The reaction O-H* + InMe2(dmp) → O-InMe(dmp)* + CH4 (first ligand exchange; dmp = 3-dimethylaminopropyl) on hydroxylated α-Al2O3(0001), with 15.3 bridging OH per nm² (1.37 nm² cell) was studied in r2SCAN+rVV10, where its net change over the step in the simulation cell's out-of-plane dipole (positive outwards, initial surface to final surface, any gas-phase product removed) equals 0.05 e Å.
Within DFT (PBEsol), a (110)-oriented BaTiO<sub>3</sub>/BaZrO<sub>3</sub> perovskite superlattice (3 and 1 cation planes in turn, stress-free, space group Pmm2, pseudocubic axes a ≤ b) (remark: the same calculation in PBEsol on the r2SCAN+rVV10 structure missed its lab check) is found to have an ion-clamped dielectric constant in the a direction of 5.88, an optical dielectric constant along the b axis of 5.88 and an optical dielectric constant along the c axis of 5.27.